Simulation summary

According to r2SCAN+rVV10 shifted to the HSE06 gap, CsNaHfSe3 (space group #63) has a refractive index at 589 nm (along a) of 2.30, a refractive index at 589 nm (along b) of 2.30 and a refractive index at 589 nm (along c) of 2.58.

At the r2SCAN+U shifted to the HSE06 gap level, CsMgTiF6 (space group #74) shows a refractive index at 589 nm (along a) of 1.49, a refractive index at 589 nm (along b) of 1.48 and a refractive index at 589 nm (along c) of 1.48.

According to r2SCAN+rVV10 shifted to the HSE06 gap, CsNaTiBr6 (space group #149) has a refractive index at 589 nm (across c) of 2.00 and a refractive index at 589 nm (along c) of 1.97.

According to r2SCAN shifted to the HSE06 gap, CeHTe (space group #194) has a refractive index at 589 nm (across c) of 2.79 and a refractive index at 589 nm (along c) of 2.84.

At the r2SCAN+U+rVV10 shifted to the HSE06 gap level, V2OF7 (space group Cm) shows a refractive index at 589 nm (at 13° from a) of 1.56, a refractive index at 589 nm (at 33° from c) of 1.69 and a refractive index at 589 nm (along b) of 1.70.

At the r2SCAN+rVV10 shifted to the HSE06 gap level, Ca3SbP (space group #59) shows a refractive index at 589 nm (along a) of 3.40, a refractive index at 589 nm (along b) of 3.53 and a refractive index at 589 nm (along c) of 4.48.

According to r2SCAN shifted to the HSE06 gap, Ba2PdH4 (space group #62) has a refractive index at 589 nm (along a) of 2.82, a refractive index at 589 nm (along b) of 2.94 and a refractive index at 589 nm (along c) of 2.77.

According to r2SCAN shifted to the HSE06 gap, Cs2PbPuO6 (space group #12) has a refractive index at 589 nm (along b) of 2.73, a refractive index at 589 nm (at 25° from a) of 2.82 and a refractive index at 589 nm (at 36° from c) of 3.08.

According to r2SCAN shifted to the HSE06 gap, Li2NpPuS4 (space group #10) has a refractive index at 589 nm (at 13° from c) of 2.42, a refractive index at 589 nm (at 33° from a) of 2.34 and a refractive index at 589 nm (along b) of 2.86.

According to r2SCAN shifted to the HSE06 gap, Ra3SrSn2O6 (space group P-3m1) has a refractive index at 589 nm (across c) of 2.27 and a refractive index at 589 nm (along c) of 2.12.

According to r2SCAN shifted to the HSE06 gap, Sr2ZnRhO6 (space group #148) has a refractive index at 589 nm (across c) of 2.25 and a refractive index at 589 nm (along c) of 1.95.

At the r2SCAN shifted to the HSE06 gap level, Sc2TeO6 (space group P321) shows a refractive index at 589 nm (across c) of 1.98 and a refractive index at 589 nm (along c) of 1.95.

According to r2SCAN+rVV10 shifted to the HSE06 gap, C3H20Cl2N2O5Pt (space group P-1) has a refractive index at 589 nm (at 52° from a) of 1.66, a refractive index at 589 nm (at 39° from c) of 1.68 and a refractive index at 589 nm (at 38° from a) of 1.75.

At the r2SCAN+U shifted to the HSE06 gap level, NaCe2Br6 (space group #162) shows a refractive index at 589 nm (across c) of 1.92 and a refractive index at 589 nm (along c) of 1.85.

At the r2SCAN shifted to the HSE06 gap level, La2OSeCl2 (space group #26) shows a refractive index at 589 nm (along a) of 2.27, a refractive index at 589 nm (along b) of 2.22 and a refractive index at 589 nm (along c) of 2.35.

At the r2SCAN shifted to the HSE06 gap level, K2NaNbO4 (space group #82) shows a refractive index at 589 nm (across c) of 1.72 and a refractive index at 589 nm (along c) of 1.70.

At the r2SCAN+rVV10 shifted to the HSE06 gap level, C8H5FeNO2S (space group #11) shows a refractive index at 589 nm (along b) of 1.80, a refractive index at 589 nm (at 39° from c) of 1.84 and a refractive index at 589 nm (at 40° from a) of 1.97.

At the r2SCAN shifted to the HSE06 gap level, RbBe2PuF8 (space group #155) shows a refractive index at 589 nm (across c) of 1.42 and a refractive index at 589 nm (along c) of 1.43.

At the r2SCAN+rVV10 shifted to the HSE06 gap level, CsNa4Br5 (space group C2/m) shows a refractive index at 589 nm (nearly perpendicular to the bc plane) of 1.69, a refractive index at 589 nm (along b) of 1.69 and a refractive index at 589 nm (at 10° from c) of 1.71.

According to r2SCAN shifted to the HSE06 gap, AgPbSbS3 (space group #14) has a refractive index at 589 nm (at 18° from a) of 3.82, a refractive index at 589 nm (along b) of 4.09 and a refractive index at 589 nm (at 21° from c) of 4.19.

According to r2SCAN+rVV10 shifted to the HSE06 gap, CrBrF6 (space group P21) has a refractive index at 589 nm (at 19° from a) of 1.54, a refractive index at 589 nm (along b) of 1.68 and a refractive index at 589 nm (at 13° from c) of 1.72.

At the r2SCAN+rVV10 shifted to the HSE06 gap level, C7H8ClNO (space group #14) shows a refractive index at 589 nm (along b) of 1.61, a refractive index at 589 nm (perpendicular to the bc plane) of 1.88 and a refractive index at 589 nm (along c) of 1.92.

At the r2SCAN+rVV10 shifted to the HSE06 gap level, FrAuSiS3 (space group #12) shows a refractive index at 589 nm (at 3° from a) of 2.09, a refractive index at 589 nm (along b) of 2.20 and a refractive index at 589 nm (nearly perpendicular to the ab plane) of 2.35.

At the r2SCAN shifted to the HSE06 gap level, silver orthovanadate (space group #31) shows a refractive index at 589 nm (along a) of 2.32, a refractive index at 589 nm (along b) of 2.33 and a refractive index at 589 nm (along c) of 2.30.

At the r2SCAN shifted to the HSE06 gap level, BaAgF6 (space group P-1) shows a refractive index at 589 nm (at 44° from c) of 1.98, a refractive index at 589 nm (at 16° from a) of 2.03 and a refractive index at 589 nm (at 47° from c) of 2.32.

According to r2SCAN+U shifted to the HSE06 gap, Bi3Mn2Sb3O14 (space group #166) has a refractive index at 589 nm (across c) of 2.28 and a refractive index at 589 nm (along c) of 2.26.

At the r2SCAN+rVV10 shifted to the HSE06 gap level, RaMgS2 (space group #59) shows a refractive index at 589 nm (along a) of 2.20, a refractive index at 589 nm (along b) of 2.22 and a refractive index at 589 nm (along c) of 2.23.

At the r2SCAN shifted to the HSE06 gap level, Na3PbF7 (space group #8) shows a refractive index at 589 nm (along a) of 1.46, a refractive index at 589 nm (along b) of 1.48 and a refractive index at 589 nm (perpendicular to the ab plane) of 1.48.

According to r2SCAN shifted to the HSE06 gap, KCo2Cr3S8 (space group C2/m) has a refractive index at 589 nm (at 14° from a) of 3.86, a refractive index at 589 nm (at 29° from c) of 4.35 and a refractive index at 589 nm (nearly perpendicular to the ac plane) of 5.41.

According to r2SCAN shifted to the HSE06 gap, Ca5SiO4(PO4)2 (space group #19) has a refractive index at 589 nm (along a) of 1.66, a refractive index at 589 nm (along b) of 1.66 and a refractive index at 589 nm (along c) of 1.67. In experiments on Ca5SiO4(PO4)2 (Pnma), the refractive index is 1.64 (at 589 nm, greatest principal value).

At the r2SCAN+rVV10 shifted to the HSE06 gap level, RbTlGeS3 (space group #12) shows a refractive index at 589 nm (along b) of 2.34, a refractive index at 589 nm (at 23° from a) of 2.39 and a refractive index at 589 nm (at 57° from c) of 2.55.

At the r2SCAN+rVV10 shifted to the HSE06 gap level, Rb4GeSe4 (space group #137) shows a refractive index at 589 nm (across c) of 2.08 and a refractive index at 589 nm (along c) of 2.06.